DFT results

| crystal | symmetry | method | width of hyperbolic range [eV] | mean interband ε2 from 800 to 2500 nm |
|---|---|---|---|---|
| LaPd2Sn2 | I4/mmm | r2SCAN | 0.00 | 19 |
| Sc5Mg2NiPd2 | P4/mbm | r2SCAN | 0.00 | 38 |
| Mg5Pd | Pmma, #51 | r2SCAN | 0.00 | 46 |
| ScMoRh6 | P4/mmm, #123 | r2SCAN | 0.00 | 59 |
| Mg2NbPd8 | C2/m | r2SCAN | 0.00 | 43 |
| NiB4 | Cm, #8 | r2SCAN | 0.00 | 27 |
| CaAg5Ga7 | Imm2, #44 | r2SCAN | 0.00 | 75 |
| L10 CoNi | - | r2SCAN | 0.00 | 32 |